Computed values

Calculations on hydrogen at an interstitial site in CaP (P-62m, hexagonal) with HSE yield a (+/-) transition level above the valence band of 0.17 eV and a (+/-) transition level below the conduction band of 0.84 eV.